First-principles data

[rev-vdW-DF2] PtN2O2 (space group R-3m): E_form = -0.4 eV per atom
[HSE06] Al6PAs5 (space group R3), same cell size and shape as Ga6PAs5: mean NN distance = 2.420 angstrom, average Al-site bond length (4 nearest neighbors) = 2.442 angstrom
[HSE06+D3] C5H8Se3 (space group C2/c): volume per atom = 14 Å3/atom
[optPBE-vdW] FeVTa6 (space group Cmmm) (remark: doubtful: it includes the strain energy of another functional's geometry): relative energy vs. I4/mmm ordering = -10.56 meV/atom
[PBEsol] bixbyite Ni2O3 (remark: doubtful): E_form = -0.8 eV per atom [expt.: Ni2O3 (phase not stated): formation enthalpy -489.5 kJ/mol]
[PBEsol] SC16 AlAs, same cell size and shape as GaAs: theoretical direct gap Eg,dir = 0.349 eV [expt.: unstrained AlAs (F-43m): smallest direct gap 3.0 eV (298 K)]
[mBEEF] Pt2NbSSe5 (space group P3m1) (remark: doubtful: it includes the strain energy of another functional's geometry): E_form = -0.5 eV per atom
[rSCAN] LaBa2SbO6 (space group R-3), -1.5% biaxial strain in (0001), no Poisson relaxation: ΔE vs. the undeformed cell = 7.941 meV/atom, avg. in-plane stress (+ = tension) = -5.046 GPa
[LDA] ordered TiS0.5Se0.5Te (space group R3m), same cell size and shape as Mo2SSeTe2: theoretical bandgap = 0.0 eV
[TASK] C11H12FAtN4O3 (space group P1): hole effective mass mh* harmonically averaged over directions = 2.518 m₀
[PBEsol] Li2SiO3 (space group Cmc2_1), +1.2% uniaxial strain parallel to [010] (remark: without LO-TO splitting): highest optical phonon frequency at Γ = 1009 1/cm
[r2SCAN] ZnAu2Ti (space group P4/mmm): mean density of states in a window of roughly ±0.2 eV centred on EF = 0.499 states/eV per atom, average Fermi velocity = 6.019 10⁵ m/s, electron spin polarization in an energy window around EF = 33.19 %, maximum local spin moment = 0.913 μB